Crystal	Symmetry	Method	Result
Pt4NiSr2Sb3	P-4m2, No. 115	r2SCAN	quadrupole coupling size (Ni) 4.06 MHz; highest NQR line (Ni) 2.14 MHz
In4AuPdNa2	Amm2, No. 38	r2SCAN	quadrupole coupling size (Au) 265 MHz; highest NQR line (Au) 133 MHz
HgK6F8	R-3, No. 148	r2SCAN	quadrupole coupling size (Hg) 11.0 MHz; highest NQR line (Hg) 5.49 MHz
Sc2Ir3Si	P63/mmc	r2SCAN	quadrupole coupling size (Ir) 519 MHz; highest NQR line (Ir) 285 MHz